Simulation summary

Ba2STe [R-3m], -0.75% biaxial strain in the (0001) plane | WC | calculated VBM–CBM gap 1.5 eV
wurtzite aluminum phosphide, biaxial ε∥ = -1.2%, (11-20) plane | PBE0@PBE | calculated VBM–CBM gap 3.1 eV [lab value: unstrained AlP (zincblende, F-43m): band gap 2.45 eV (298 K, indirect)]